Calculated properties

compound & space group & case & method & result \\
\hline
CuHg2AlSe4 & I-4 & (102) surface & r2SCAN+rVV10 & surface energy per unit area 0.5 J/m² \\
TlSe-type In0.5Ga0.5Se & - & - & r2SCAN+rVV10 & density ρ 5.62 g/cm3; energy relative to competing phases 86 meV atom⁻¹; cohesive energy 3.35 eV/atom; N(EF) 0.03 per eV per atom \\
Ba2IrO5 & Pnma & temperature: 900 & Boltzmann equation in r2SCAN & mean ratio of phonon line width to phonon frequency at 900 K (DFT-BTE, r2SCAN) 12.08 % \\
tetragonal Ba3Fe2O6 & #139 & - & r2SCAN+U & modulus of rigidity 49 GPa; elastic modulus 127 GPa \\
tetragonal BaCu2Sb2 & #129 & - & r2SCAN meta-GGA & atomic volume 24 Å³/atom \\
monoclinic CsIn5S8 (201) & #12 & - & r2SCAN meta-GGA & surface energy per unit area 0.2 J/m² \\
Ti2Ag & I4/mmm & - & r2SCAN meta-GGA & K0 121 GPa \\
orthorhombic LiHgVO4 & #63 & temperature: 300 & r2SCAN+rVV10 & largest principal value of the lattice thermal conductivity tensor at 300 K from r²SCAN with van der Waals interactions 3.7 W m⁻¹ K⁻¹; mean κ_lat at 300 K with no phonon–isotope scattering (r2SCAN phonon BTE) 3.18 W m⁻¹ K⁻¹; four-phonon (4ph) share of scattering among the phonons responsible for heat transport at 300 K from the Peierls–Boltzmann equation in r2SCAN 14.1 %; Λ at κ_cum/κL = 0.5 (r2SCAN phonon BTE, 300 K) 13.6 nm; r2SCAN phonon thermal conductivity in the a direction at 300 K from Boltzmann transport theory 2.34 W m⁻¹ K⁻¹; r2SCAN lattice thermal conductivity κL in the b direction at 300 K from the phonon Boltzmann equation 3.52 W m⁻¹ K⁻¹ \\
Ag2CdSnSe3S & Cm & - & r2SCAN meta-GGA & magnetic moment 0.0 μB per atom \\
cation-ordered orthorhombic ZnTiN2 & - & - & r2SCANh & magnetic moment 0.0 μB per atom \\
tetragonal Ta4N5 & #87 & - & GGA-PBEsol & K0 314 GPa \\
rhombohedral As2Te2Se & #166 & - & evGW0 from r2SCAN & minimum direct band gap (evGW0) 0.84 eV \\